First-principles data

crystal; symmetry; theory; result
ZrIrSn; #190; DFT (r2SCAN); "zirconium electric field gradient (Vzz) -5.38 ×10²¹ V/m²; ηQ(Zr) 0.78; unsigned quadrupole coupling constant (QCC) of Zr 22.9 MHz; Zr NQR frequency ν_NQR (highest line) 6.27 MHz; tin electric field gradient (Vzz) 5.42 ×10²¹ V/m²; ηQ(Sn) 0.97"
TiRh4Zn3; P4/mmm; DFT (r2SCAN); mean imaginary part of the interband dielectric function from 800 to 2500 nm 28
ScRuIrGa; #47; DFT (r2SCAN); "CIELAB lightness 72; CIELAB red-green coordinate a* -1; b* (CIELAB color) -1; C* (CIELAB color) 1"
LiTl2MnBr5; #36; r2SCAN+U+rVV10; abs(m_spin) on Mn (SOC) 4.55 μ_B
Hf3Mn2Ag; #123; DFT (r2SCAN); ΔEf -0.02 eV atom⁻¹
SrRhPdSb2; P4/nmm; DFT (r2SCAN); "reflectivity at 450 nm 29 %; reflectivity at 550 nm 43 %; reflectivity at 633 nm 58 %; reflectivity at 650 nm 61 %"
PbGd2Br2; P-3m1; hybrid DFT (HSE06); calculated bandgap 0.24 eV
LaAu2Ga; P63/mmc; DFT (r2SCAN); "La 5d electron count per atom (filled states) 2.1; EF-referenced center of mass of the occupied La 5d partial DOS -2.89 eV; La 4f electron count per atom (filled states) 0.2; EF-referenced center of mass of the occupied La 4f partial DOS -2.39 eV; Au 5d electron count per atom (filled states) 9.5; EF-referenced center of mass of the occupied Au 5d partial DOS -4.92 eV"
BiCdSe2Br; #12; r2SCAN+rVV10; "energy above the convex hull 0.0 meV/atom; energy of cohesion 2.84 eV atom⁻¹; density ρ 6.82 g/cm³; heat of formation with spin-orbit effects included -0.631 eV atom⁻¹"
Sr2Rh3Sb; P63/mmc; DFT (r2SCAN); calculated bandgap 0.00 eV
ScCuAuZn; #216; DFT (r2SCAN); calculated band gap including spin-orbit coupling 0.00 eV
pyrite-type manganese diselenide; -; DFT (r2SCAN); electron effective mass 2.00 m0
KAgZnSe2; #67; r2SCAN+rVV10; mean atomic volume 26.1 A^3/atom
MnPd4Au3; I4/mmm; DFT (r2SCAN); N(EF) including spin-orbit coupling 0.38 per eV per atom
CsRhCdH6; #149; r2SCAN shifted to the HSE06 gap; "static index of refraction (electronic only) 1.94; electronic part of the relative permittivity (εel) 3.77; index of refraction at 589 nm 2.00; birefringence Δn at long wavelengths 0.120; birefringence value (Δn) at λ = 589 nm 0.146; V-number 21"
C8H8N6NiS2; #14; r2SCAN+rVV10; "band gap pressure coefficient -20.7 meV/GPa; calculated band gap volume deformation potential 0.32 eV; calculated logarithmic volume derivative of the minimum direct bandgap -0.41 eV; volume dependence of the magnetic moment, ∂ln m/∂ln V 0.04; bulk modulus (K) 15.5 GPa"